Simulation summary

| compound | symmetry | case | method | remark | result |
|---|---|---|---|---|---|
| GaAlO2 | R-3m, rhombohedral | substitutional Pb impurity at the Al site (Pb(Al)), Pb doping level: 25% | r²SCAN | - | unit-cell parameter a 2.940 Å; cell length c 19.15 Å; average bond length at the dopant site (6 nearest neighbors) 2.116 Å; atomic volume change ΔΩ/Ω0 16.07 % |
| MgHg3S3Se | R3m, rhombohedral | (11-20) face, thickness t = 10.4 Å | WC | - | electron affinity (EA) 4.54 eV |
| K2ScRuO6 | Fm-3m | Sr substituting for K, 1 in 8 | PET-OMat-S (machine-learned potential) | - | energy of substitution -3.77 eV |
| La2PdCu3Ge4 | P-4m2, tetragonal | neutral missing Cu atom (V(Cu)) (5-fold site), 30-atom host supercell | HISS | - | N(E) within ~0.4 eV of EF 0.347 states/eV per atom |
| Zn2Cd4S5Se | P1 | - | GGA-PBEsol | - | me* 0.12 m0 |
| ScAg5 | P4/mmm, tetragonal | - | MS-PBEl | - | N(E) within ~0.4 eV of EF 0.405 states/eV per atom |
| Pt6CuSb | Fm-3m, cubic | substitutional Bi impurity at the Sb site (Bi(Sb)), 1 of 4 replaced | GAM | doubtful: it includes the strain energy of another functional's geometry | energy of substitution 1.12 eV |
| Mn6B2Si | Immm | Ni substituting for Mn (3-fold site), 1 in 24 | HSE | doubtful: the cells may be in different spin or electronic states, so their differences needn't come from the stated change | net magnetic moment of the simulation cell (spin only) 64.34 μB |